{"formula": "cubic Li6BeI8", "sg": "Fm-3m, cubic", "xc": "r2SCAN meta-GGA", "cell volume per atom [Å³ per atom]": 28}
{"formula": "monoclinic lutetium sesquioxide", "sg": "C2/m, monoclinic", "xc": "r2SCAN meta-GGA", "formation energy per atom [eV/atom]": -3.6, "experimental value": "Lu2O3 (Ia-3): formation enthalpy -452.8 kcal/mol (298 K, combustion calorimetry)"}